First-principles data

Formula & Case & Theory & Remark & Result \\
\hline
Nb_Si defect in the topmost plane of the Si-terminated (10-12) surface of NbSi2 & - & BEEF-vdW on rescaled rev-vdW-DF2 geometries & the same calculation in rev-vdW-DF2 missed its lab check on pure metals & reaction energy ΔE for host + Nb(s) → Nb-substituted host + Si(s) 1.75 eV; energy of segregation from the corresponding site 4.1 Å deep to this site (negative if favorable) -0.10 eV \\
single Zr_Si defect in the first atomic layer of Ni/Si-terminated NiSi(111) & c > a > b cell setting & BEEF-vdW on rescaled rev-vdW-DF2 geometries & the same calculation in rev-vdW-DF2 missed its lab check on pure metals & reaction energy ΔE for host + Zr(s) → Zr-substituted host + Si(s) -0.23 eV; energy of segregation from the corresponding site 4.9 Å deep to this site (negative if favorable) -0.76 eV \\
Rh in place of one Si atom 2.7 Å below the Si-terminated hexagonal MoSi2(10-11) surface & - & rev-vdW-DF2 & this method missed its lab check on pure metals & reaction energy ΔE for host + Rh(s) → Rh-substituted host + Si(s) 0.87 eV; energy of segregation from the corresponding site 4.5 Å deep to this site (negative if favorable) -0.52 eV \\
substitutional Ru at the Si site 2.1 Å below the Sc-terminated ScSi(010) surface & lattice parameters c < a < b & BEEF-vdW on rescaled rev-vdW-DF2 geometries & the same calculation in rev-vdW-DF2 missed its lab check on pure metals; run without spin, though it may be magnetic & reaction energy ΔE for host + Ru(s) → Ru-substituted host + Si(s) 1.12 eV \\
Ga in place of one Co atom in the top plane of the Co/Si-terminated CoSi2(110) surface & - & RPBE on rescaled rev-vdW-DF2 geometries & the same calculation in rev-vdW-DF2 missed its lab check on pure metals & formation energy of substitutional Ga on the Co site relative to GaH3(g) − 3/2 H2(g) and ferromagnetic Co(s) -0.56 eV; energy of segregation from the corresponding site 3.8 Å deep to this site (negative if favorable) -1.72 eV \\
Rh_Ti in TiSi2(131) (C54 phase, Si/Ti termination, site depth 4.6 Å) & lattice constants ordered a < b < c & r²SCAN+rVV10 on rescaled rev-vdW-DF2 geometries & the same calculation in rev-vdW-DF2 missed its lab check on pure metals & reaction energy ΔE for host + Rh(s) → Rh-substituted host + Ti(s) 0.41 eV \\
Si-terminated IrSi(011) slab with Nb substituted at one Si site 2.7 Å below the surface & c > a > b cell setting & RPBE on rescaled rev-vdW-DF2 geometries & the same calculation in rev-vdW-DF2 missed its lab check on pure metals; a whole plane shifted sideways, so it may depend on the slab's size & reaction energy ΔE for host + Nb(s) → Nb-substituted host + Si(s) 0.72 eV \\
single In-for-Ta substitution 3.7 Å deep in the N-terminated ε-TaN(10-11) slab & - & BEEF-vdW on rescaled rev-vdW-DF2 geometries & the same calculation in rev-vdW-DF2 missed its lab check on pure metals; metastable, as a structure with a displaced host atom lies lower & substitution energy of In for Ta (In referenced to gas-phase InH3 minus 3/2 H2, Ta to solid Ta) 3.01 eV \\
H-doped Ru(0001) (one substitutional H in the topmost layer) & H off-centre in the vacancy, vacancy formation energy included & r²SCAN+rVV10 on rescaled rev-vdW-DF2 geometries & the same calculation in rev-vdW-DF2 missed its lab check on pure metals & energy to substitute H for Ru, with H from ½ H2(g) and Ru returned to Ru(s) 0.91 eV; energy of segregation from the corresponding site 4.2 Å deep to this site (negative if favorable) -1.68 eV \\
substitutional Mg on the Ru site in amorphous Ru70Ta30 & site average & RPBE on r²SCAN geometries & not checked against measurements; a learned potential made the glass & substitutional formation energy referenced to bulk Mg and bulk Ru 0.72 eV \\
Cu in place of one Ti atom 2.2 Å below the Ti(0001) surface & - & r²SCAN+rVV10 on rescaled rev-vdW-DF2 geometries & the same calculation in rev-vdW-DF2 missed its lab check on pure metals; magnetic, but relaxed without spin & reaction energy ΔE for host + Cu(s) → Cu-substituted host + Ti(s) 0.31 eV; energy of segregation from the corresponding site 4.5 Å deep to this site (negative if favorable) 0.15 eV \\
NiAl(110) slab with one Pd atom substituted at the Ni site 0.2 Å below its Al/Ni-terminated surface & - & BEEF-vdW on rescaled rev-vdW-DF2 geometries & the same calculation in rev-vdW-DF2 missed its lab check on pure metals & substitution energy of Pd for Ni relative to solid Pd and ferromagnetic bulk Ni -0.64 eV; energy of segregation from the corresponding site 4.2 Å deep to this site (negative if favorable) -0.54 eV \\
single scandium atom substituted into the copper lattice 3.7 Å beneath the (110) face & - & r²SCAN+rVV10 on rescaled rev-vdW-DF2 geometries & the same calculation in rev-vdW-DF2 missed its lab check on pure metals & reaction energy ΔE for host + Sc(s) → Sc-substituted host + Cu(s) 0.03 eV \\
Ru substituting for one Si atom at a depth of 0.7 Å in Si/Ti-terminated TiSi(210) & setting with a > c > b & rev-vdW-DF2 & this method missed its lab check on pure metals & reaction energy ΔE for host + Ru(s) → Ru-substituted host + Si(s) 1.29 eV; energy of segregation from the corresponding site 5.0 Å deep to this site (negative if favorable) -0.23 eV \\
substitutional Zr on the Ti site in amorphous Ti47N33O20 & site average & RPBE on r²SCAN geometries & not checked against measurements; a learned potential made the glass & substitutional formation energy referenced to bulk Zr and bulk Ti 0.24 eV \\
substitutional Li on the Ru site in amorphous Ru80P20 & site average & RPBE on r²SCAN geometries & not checked against measurements; a learned potential made the glass & substitutional formation energy referenced to bulk Li and bulk Ru -0.10 eV \\